Ti3Hg3O (space group Fd-3m, cubic), (111) surface by r²SCAN+rVV10 (remark: perhaps lowered by a distortion) → surface energy 0.84 J/m²
CrB-type HfPt, (010) surface by r²SCAN → work function 4.09 eV
Tb2Ni2Sn (space group Immm, orthorhombic), (112) surface, spin-paired calculation by r²SCAN → surface energy 1.13 J/m²
Fe2Ir (space group I4/mmm, tetragonal) by r²SCAN → theoretical band gap 0.00 eV